Simulation summary

With GGA-PBEsol, we obtain for ordered TaAs0.5P0.5 in P-6m2 (+2% uniaxial deformation along [11-20]) a theoretical band gap of 0.00 eV.
Calculations on W2SSe3 in P-6m2 (-3% uniaxial strain along [11-20]) with HSE06@PBE yield a theoretical minimum direct band gap of 1.836 eV.
Calculations on ordered K2Se0.25S0.75 in Pm-3m with GGA-PBEsol (remark: doubtful: it includes the strain energy of another functional's geometry) yield an E_f of -1.08 eV atom⁻¹.
With SCAN, we obtain for CuRh in P-6m2 (+1% isotropic strain within the (0001) plane) a volume of 12.8 Å³/atom.